Task: estimate the DFT (r2SCAN) result for HfTaNbC2 [Imm2] (+2% biaxial strain in the (001) plane, other dimensions held) (remark: without LO-TO splitting).
Answer: top zone-centre optical mode 620 cm-1

Q: What does DFT (r2SCAN) give for Mg2Pt4Zn2B [I4/mmm]?
A: The E_f is -0.61 eV/atom.

Q: What does AM05 give for Zr3Nb3SiAs2 [P-62m] (remark: doubtful: it includes the strain energy of another functional's geometry)?
A: The E_f is -0.83 eV/atom.

Task: estimate the DFT (r2SCAN) result for LaPtNiZn [R3m].
Answer: ρ_ph(300 K) in the ab plane 18.25 μΩ·cm, phonon-limited electrical resistivity ρ_c at 300 K 42.84 μΩ·cm, electron-phonon coupling constant λ 0.318 and electronic mean free path ℓ at 300 K 7.561 nm

Q: What does PET-MAD-S 1.6+D3(BJ) (machine-learned potential) give for ordered Ga0.5Al0.5N [R3m]?
A: The mean atomic volume is 10.8 Å^3/atom.

Q: What does hybrid DFT (HSE06) give for Pd4Cu2InSn [Cmmm]?
A: The mean atomic volume is 15.4 Å^3/atom.

Q: What does DFT-LDA give for CdAl2SeTe3 [P1]?
A: The directional harmonic mean hole mass ⟨1/m_h*⟩⁻¹ is 0.748 m_0.

Q: What does hybrid DFT (HSE06) give for BeZn4S3Te2 [R3m] (-2% biaxial strain in the (10-10) plane)?
A: The lowest optical phonon frequency at Γ (imaginary shown as negative) is 33.10 cm-1.

Task: estimate the DFT (r2SCAN) result for CaSc2TiO6 [R-3] (on the lattice of CaSc2HfO6) (remark: without LO-TO splitting).
Answer: top zone-centre optical mode 603 cm-1

Task: estimate the mBEEF result for NaRh3B [P6/mmm] (on the lattice of NaPt3B).
Answer: electronic density of states near the Fermi level (within about 0.2 eV) 0.904 states/eV per atom

Task: estimate the DFT (r2SCAN) result for Hf2RuAl3 [R-3m].
Answer: lattice parameter a 5.223 angstrom, unit-cell edge length c 12.70 angstrom, mass density 8.954 g cm⁻³ and ⟨d_NN⟩ 2.733 angstrom

Q: What does DFT (PBEsol) give for La3NAs2 [Immm] (remark: without LO-TO splitting)?
A: The top zone-centre optical mode is 274 cm-1.

Q: What does LAK give for B19 TiPt [Pmma] (+4.5% uniaxial strain along [001], other dimensions held)?
A: The electronic density of states near the Fermi level (within about 0.2 eV) is 0.882 states/eV per atom, the average v_F is 3.548 10⁵ m/s, the strain energy is 28.51 meV atom⁻¹ and the tension-positive uniaxial stress is 12.10 GPa.

Task: estimate the rev-vdW-DF2 result for Nb2S [P4/nmm] (remark: without LO-TO splitting).
Answer: top zone-centre optical mode 309 cm-1

Task: estimate the hybrid DFT (HSE06) result for Ru4Al3Ge [P4/mmm] (on the lattice of Fe4Al3Ge) (remark: doubtful: a control may not isolate what it is meant to, or may not be quite as described).
Answer: lowest optical phonon frequency at Γ (imaginary shown as negative) 115.9 cm-1

Task: estimate the MS2 result for CsRb2P [Fm-3m].
Answer: E_f -0.17 eV/atom

Q: What does DFT (PBEsol) give for ScSnTe [P4/nmm] (-0.5% biaxial strain in the (001) plane)?
A: The lowest optical phonon frequency at Γ (imaginary shown as negative) is 37.86 cm-1.

Task: estimate the r2SCAN+rVV10 result for PbPdPt2O6 [Cmmm].
Answer: computed E_gap 0.00 eV

Task: estimate the DFT-LDA result for ordered HfS0.5Se0.5Te [P3m1].
Answer: E_f -1.16 eV/atom

Q: What does hybrid DFT (HSE06) give for In2Al4P5Sb [P3m1]?
A: The computed smallest direct gap is 1.357 eV.

Q: What does hybrid DFT (HSE06) give for BN [F-43m] (+3.6% uniaxial strain along [001])?
A: The computed E_gap is 5.40 eV.
In the lab, unstrained BN (cubic, F-43m) shows a band gap of 6.0 eV (uncertainty 0.5 eV, X-ray emission spectra).

Task: estimate the hybrid DFT (HSE06) result for V3Nb [P4/mmm].
Answer: computed E_gap 0.00 eV

Q: What does optB86b-vdW give for FeCo2Ir6 [P-31m] (remark: not the ground state)?
A: The electronic density of states near the Fermi level (within about 0.4 eV) is 1.169 states/eV per atom, the electron spin polarization in an energy window around E_F is -9.19 %, the maximum atom-resolved spin moment is 2.528 Bohr magnetons and the FeIr2–CoIr2 mixing energy (P-3m1 endmembers as reference) is -7.673 meV atom⁻¹.

Q: What does hybrid DFT (HSE06) give for Sr2AuBiO6 [C2/m]?
A: The computed smallest direct gap is 3.086 eV.

Q: What does hybrid DFT (HSE06) give for Al5NAs3Sb [Cm]?
A: The E_f is -0.51 eV/atom.

Task: estimate the DD-RSH-CAM result for C2H3AgClN [P21/m].
Answer: computed E_gap 6.19 eV

Task: estimate the DFT (r2SCAN) result for ordered In0.5Al0.5As0.75P0.25 [Amm2].
Answer: mass density 4.509 g cm⁻³, ⟨d_NN⟩ 2.477 angstrom, lattice parameter a 4.129 angstrom, unit-cell edge length b 8.231 angstrom, unit-cell edge length c 11.69 angstrom and mean P-site bond distance (CN = 4) 2.490 angstrom

Q: What does vdW-DF3-opt2 give for gamma-PbGe4O9?
A: The computed smallest direct gap is 3.828 eV.

Task: estimate the DFT (r2SCAN) result for LaZnSi [I4_1md].
Answer: electronic density of states near the Fermi level (within about 0.2 eV) 0.659 states/eV per atom

Task: estimate the DFT (PBEsol) result for CaRhN [P4/mmm].
Answer: mean atomic volume 15.7 Å^3/atom

Q: What does hybrid DFT (HSE06) give for BeCd2Te3 [Cc]?
A: The E_f is -0.53 eV/atom.

Task: estimate the DFT (PBEsol) result for Ag4S3O3 [P1] (at 2.5 GPa) (remark: doubtful: the gap is so narrow that the bands may be crossed or inverted).
Answer: computed smallest direct gap 0.140 eV